DFT results

[r2SCAN with semicore states] amorphous InGaZnO4, Zn atom (bonded to 5 O at 1.96 to 2.44 Å), defect-free, quenched sample 3 (remark: such values missed their lab check; a learned potential made the glass; the sign means little, as η is near 1): quadrupole coupling C_Q of ⁶⁷Zn = -26.5 MHz